MoOCl2* → MoCl2* + O* on Mo(110) by harmonic transition-state theory on rev-vdW-DF2 (remark: this method missed its lab check on barriers; the saddle has no imaginary mode on a rigid slab) => log10 of the forward rate constant in s⁻¹ (200 °C) 10.3, log10 of the forward rate constant in s⁻¹ (300 °C) 10.6, log10 of the forward rate constant in s⁻¹ (400 °C) 10.9, log10 of the backward rate constant in s⁻¹ (300 °C, per site at unit coverages) 4.5
the reaction CH2CO* → CHCO* + H* on Ru(10-11) by harmonic transition-state theory on optB88-vdW//rev-vdW-DF2 (remark: the same calculation in rev-vdW-DF2 missed its lab check on barriers) => log10 of the forward rate constant in s⁻¹ (200 °C) 7.9, log10 of the forward rate constant in s⁻¹ (300 °C) 8.9, log10 of the forward rate constant in s⁻¹ (400 °C) 9.5, log10 of the backward rate constant in s⁻¹ (300 °C, per site at unit coverages) 6.6, log10 of the reaction probability per collision from the gas (300 °C) 0.0